Na$_2$GeO$_3$ (Cmc2$_1$) by r2SCAN+rVV10 → ρ 3.40 g/cc, energy relative to the most stable decomposition products -51 meV per atom, atomization energy per atom 4.46 eV per atom [measured: density 3.31 g/cm³ (orthorhombic)]
CuAlBr4 (P-42c) by r2SCAN+rVV10 → ρ 4.08 g/cc, energy relative to the most stable decomposition products -13 meV per atom, atomization energy per atom 3.26 eV per atom
K$_4$Li$_3$Be$_3$(BF$_4$)F$_{12}$ (R3c) by PBEsol → ρ 2.08 g/cc
alpha-PdBi2 (C2/m) by r2SCAN+rVV10 → ρ 11.56 g/cc, energy relative to the most stable decomposition products 8 meV per atom, atomization energy per atom 3.39 eV per atom, electronic DOS g(E$_F$) 0.36 per eV per atom [measured: density 11.5 g/cm³ (froodite, synthetic, measured)]
Mg$_3$Pd$_2$AgIn$_3$ (P-62m) by PBE → ρ 6.91 g/cc, energy relative to the most stable decomposition products 30 meV per atom, atomization energy per atom 2.74 eV per atom, electronic DOS g(E$_F$) 0.35 per eV per atom
AgAlTi$_2$S$_6$ (P-31m) by r2SCAN → ρ 3.51 g/cc, energy relative to the most stable decomposition products 64 meV per atom, atomization energy per atom 4.56 eV per atom
Hf$_2$ZrZnN (Cmcm) by r2SCAN+rVV10 → ρ 10.69 g/cc, energy relative to the most stable decomposition products 4 meV per atom, atomization energy per atom 6.19 eV per atom, electronic DOS g(E$_F$) 0.68 per eV per atom
K$_2$CuTaO$_4$ (P4/mmm) by r2SCAN → ρ 5.32 g/cc, energy relative to the most stable decomposition products 6 meV per atom, atomization energy per atom 5.35 eV per atom